| crystal | symmetry | system | method | remark | result |
|---|---|---|---|---|---|
| ScInNb2S4Se4 | Cm | sheet, 1 layer | vdW-DF-cx | - | D(E) averaged from about 0.2 eV below to about 0.2 eV above EF 0.183 states/eV per atom |
| (11-20) Hf1 N2 W1 surface | P-6m2, #187 | 4.4-Å-thick slab | DFT (PBEsol) | - | D(E) averaged from about 0.2 eV below to about 0.2 eV above EF 0.756 states/eV per atom |
| (100) O4 Ta1 W1 surface | Cmmm, #65 | 14.0-Å-thick slab | DFT (PBE) | - | D(E) averaged from about 0.2 eV below to about 0.2 eV above EF 0.463 states/eV per atom |
| Ge1 Ni1 Pd1 | P4/nmm, #129 | - | DFT (LDA) | - | D(E) averaged from about 0.2 eV below to about 0.2 eV above EF 0.178 states/eV per atom |
| Nb₂C (diniobium carbide) | - | thin film exposing the (10-10) face, approx. thickness 8 Å, Ta instead of the outermost Nb | DFT (PBE) | - | D(E) averaged from about 0.2 eV below to about 0.2 eV above EF 0.927 states/eV per atom |
| ZrN (zirconium nitride) | - | thin film exposing the (10-10) face, around 8 Å in thickness | DFT (r2SCAN) | - | D(E) averaged from about 0.2 eV below to about 0.2 eV above EF 0.373 states/eV per atom |
| PtNiGeSi | Pmn21 | (100) surface, 7.0 Å film | DFT (r2SCAN) | - | D(E) averaged from about 0.2 eV below to about 0.2 eV above EF 0.448 states/eV per atom |
| (11-20) C1 Nb1 Ti1 surface | P3m1, #156 | 7.6-Å-thick slab | DFT (PBEsol) | - | D(E) averaged from about 0.2 eV below to about 0.2 eV above EF 0.818 states/eV per atom |
| V2CAs | P63/mmc | (11-20) surface, 7.7 Å film | DFT (PBEsol) | - | D(E) averaged from about 0.2 eV below to about 0.2 eV above EF 0.873 states/eV per atom |
| (11-20) rhombohedral antimony surface | R-3m, #166 | 8.8-Å-thick slab | optB88-vdW | doubtful | D(E) averaged from about 0.2 eV below to about 0.2 eV above EF 0.181 states/eV per atom |
| (100) ordered Mg₀.₅Zn₀.₅ surface | Pmmn, #59 | 7.8-Å-thick slab | DFT (PBE) | doubtful | D(E) averaged from about 0.2 eV below to about 0.2 eV above EF 0.408 states/eV per atom |
| L10 PdPt | P4/mmm | (110) surface, 13.6 Å film | rev-vdW-DF2 | - | D(E) averaged from about 0.2 eV below to about 0.2 eV above EF 1.900 states/eV per atom |
| (001) N2 Nb1 Ti1 surface | I4₁/amd, #141 | 4.3-Å-thick slab | DFT (PBEsol) | - | D(E) averaged from about 0.2 eV below to about 0.2 eV above EF 0.638 states/eV per atom |
| (110) rock salt hafnium carbide surface | Fm-3m, #225 | 6.5-Å-thick slab | LDA (VWN) | - | D(E) averaged from about 0.2 eV below to about 0.2 eV above EF 0.261 states/eV per atom |
| MgSn | Pmmn | (100) surface, 5.3 Å film | DFT (LDA) | - | D(E) averaged from about 0.2 eV below to about 0.2 eV above EF 0.449 states/eV per atom |
| (110) Heusler Co₂MnSi surface | Fm-3m, #225 | 3.9-Å-thick slab | DFT (PBEsol) | - | D(E) averaged from about 0.2 eV below to about 0.2 eV above EF 0.899 states/eV per atom; degree of spin polarisation around EF 9.12 %; highest spin moment of any atom 3.287 μ_B |
| Mg | R-3m | - | DFT (LDA) | - | D(E) averaged from about 0.2 eV below to about 0.2 eV above EF 0.400 states/eV per atom |
| AuCd | - | (11-20) film, about 8 Å thick | DFT (PBE) | doubtful | D(E) averaged from about 0.2 eV below to about 0.2 eV above EF 0.455 states/eV per atom |
| B2 CaCd | Pm-3m, #221 | - | RPBE | - | D(E) averaged from about 0.2 eV below to about 0.2 eV above EF 0.624 states/eV per atom |
| Cu1 Ni2 Sn1 | Cmcm, #63 | - | DFT (PBE) | - | D(E) averaged from about 0.2 eV below to about 0.2 eV above EF 0.557 states/eV per atom |
| L12 Fe3Pd | Pm-3m | (111) surface, 6.4 Å film | vdW-DF | - | D(E) averaged from about 0.2 eV below to about 0.2 eV above EF 1.277 states/eV per atom; degree of spin polarisation around EF -67.39 %; highest spin moment of any atom 2.883 μ_B |
| (001) Mo1 W2 surface | Fmmm, #69 | 20.0-Å-thick slab | DFT (PBEsol) | - | D(E) averaged from about 0.2 eV below to about 0.2 eV above EF 0.611 states/eV per atom |
| (11-20) Pt1 Se1 Te1 surface | P3m1, #156 | 9.8-Å-thick slab | DFT (r2SCAN) | - | D(E) averaged from about 0.2 eV below to about 0.2 eV above EF 0.332 states/eV per atom |
| (110) B2 GaCo surface | - | 8.2-Å-thick slab | DFT (PBEsol) | - | D(E) averaged from about 0.2 eV below to about 0.2 eV above EF 0.814 states/eV per atom |